Simulation summary

DFT (PBEsol) run on Pb2HfTiO6 (P4mm) finished: heat of formation = -2.47 eV per atom
DFT (PBE) run on magnesium zinc oxide (Mg3Zn5O8) (Imm2), -0.75% biaxial strain in the (010) plane finished: conduction-band effective mass = 0.25 m0
DFT (PBE) run on yttrium scandium indium nitride (YSc4InN6) (Cm), +2.4% shear strain between [010] and [001] finished: theoretical VBM–CBM gap = 0.63 eV
PBE+U run on zinc manganese oxide (Zn2Mn3O8) (C2/m) finished: heat of formation = -1.83 eV per atom
r2SCAN+rVV10 run on bismuth iron aluminum oxide (Bi2FeAlO6) (Pmm2), +1% biaxial strain in the (001) plane (remark: not the ground state; doubtful) finished: conduction-band effective mass = 2.74 m0
DFT (PBEsol) run on Mg-Ag-Au-Zn compound Mg5AgAuZn5 (Pm) finished: shortest bond length from Zn to its first coordination sphere = 2.675 angstrom, maximum first-shell Zn–neighbour separation r_max = 3.139 angstrom
DFT (r2SCAN) run on lead cadmium sulfide (Pb3CdS4) (Pmmm), +1% biaxial strain in the (001) plane finished: volume = 25.4 Å^3/atom
rev-vdW-DF2 run on YGaN2 (R-3m) finished: heat of formation = -0.97 eV per atom
DFT (PBEsol) run on Zn2STe (P3m1) finished: theoretical VBM–CBM gap = 0.21 eV [observed: ZnS0.5Te0.5 (alloy): band gap = 2.36 eV]
PBE+D3 run on magnesium zinc oxide (MgZnO2) (R-3m), +0.8% biaxial strain in the (0001) plane (remark: doubtful) finished: lowest q = 0 optical phonon frequency ν_opt (minus sign if imaginary) = 175.2 cm⁻¹
PET-OMat-S (machine-learned potential) run on Ta2NbCN2 (P-6m2) finished: bulk elastic modulus = 312 GPa
DFT (r2SCAN) run on potassium scandium tin oxide (KScSn2O6) (Amm2) finished: volume = 13.3 Å^3/atom
MACE-MPA-0 (machine-learned potential) run on Al4P2BiSb (Pmm2), +2.4% uniaxial strain along [010] finished: lowest q = 0 optical phonon frequency ν_opt (minus sign if imaginary) = 56.82 cm⁻¹
DFT (PBE) run on zinc tin oxide (ZnSnO3) (R3c), +3% biaxial strain in the (0001) plane, other dimensions held (remark: doubtful) finished: orientationally averaged electronic relative permittivity ε_r,∞ = 5.718, polarization-averaged long-wavelength refractive index = 2.391
rev-vdW-DF2 run on rhenium telluride (ReTe2) (P-3m1) finished: density of states within about 0.2 eV of the Fermi energy = 0.676 states/eV per atom, Fermi velocity averaged over the Fermi surface = 3.324 10⁵ m/s, spin polarization P close to the Fermi level = 60.43 %, highest spin moment of any atom = 1.007 μB, energy per atom referenced to the R3m structure = 106.4 meV per atom
GW (G0W0@PBE) run on H2Se (P42nm) finished: theoretical smallest valence-to-conduction band gap at the same k-point = 5.577 eV
DFT (PBEsol) run on LaAgO2 (P-6m2) finished: total DOS at the Fermi energy = 0.064 states/eV per atom
r2SCAN+rVV10 run on Mo2SSe3 (Pmn21), -1.6% biaxial strain in the (001) plane finished: theoretical VBM–CBM gap = 0.99 eV
optB88-vdW run on WMo2ReS8 (P3m1), +1% biaxial strain in the (0001) plane finished: theoretical VBM–CBM gap = 0.00 eV
WC run on Sc2GeSiO7 (Cm) finished: volume = 11.9 Å^3/atom
DFT (PBE) run on GaAl2BP4 (Pm), -1% biaxial strain in the (001) plane finished: volume = 18.2 Å^3/atom
DFT (PBEsol) run on manganese cobalt nitride (Mn3CoN) (R3m) finished: density of states within about 0.2 eV of the Fermi energy = 1.494 states/eV per atom, spin polarization P close to the Fermi level = 14.26 %, highest spin moment of any atom = 1.338 μB
DFT (LDA) run on 1T-WSe2 (P-3m1) finished: density of states within about 0.2 eV of the Fermi energy = 0.365 states/eV per atom, Fermi velocity averaged over the Fermi surface = 4.107 10⁵ m/s
LDA (VWN) run on bismuth indium nitride (Bi2InN3) (Immm) finished: theoretical VBM–CBM gap = 0.00 eV